PET-OMat-S (machine-learned potential) gives ZnFe8Nb3 [P3m1, no. 156] (remark: not the ground state) a heat of formation of -0.12 eV per atom.
r2SCAN gives Be2SrNa2F8 [R-3m, no. 166] (under +3.6% shear between [11-20] and [1-100]) (remark: doubtful) a hole conductivity effective mass (directional harmonic mean) of 4.946 m_e.
r2SCAN predicts that LaCoO3 [R-3c] (-0.5% biaxial strain in the (0001) plane) has a unit-cell parameter a of 5.401 Å, a length of lattice vector c of 13.02 Å, a density of 7.449 g/cm^3, a mean NN distance of 2.018 Å, a d_min(Co–first shell) of 1.923 Å and a maximum first-shell bond length around cobalt of 1.923 Å. When unstrained LaCoO3 (perovskite, R-3c) is measured, a = 5.445, c = 13.093 Å and the density is 7.3 g/cm³ (from unit-cell volume).
optB86b-vdW predicts that V6ZrHfGe4 [Amm2, no. 38] (remark: doubtful: it includes the strain energy of another functional's geometry) has a heat of formation of -0.46 eV per atom.
r2SCAN predicts that V2OF5 [C2, no. 5] (-3.6% biaxial strain parallel to (001), zero out-of-plane strain) has a maximum spin magnetic moment on a single atom of 1.519 Bohr magnetons.
MACE-MPA-0 (machine-learned potential) predicts that PbTiSe3 [Amm2] has a lowest zone-center optical phonon frequency (negative if imaginary) of -35.48 cm^-1.
HSE06 gives MgGa2S4 [R3m] a heat of formation of -0.90 eV per atom.
r2SCAN predicts that CrMnHfO6 [P312, no. 149] has a cell volume per atom of 10.3 Å³/atom.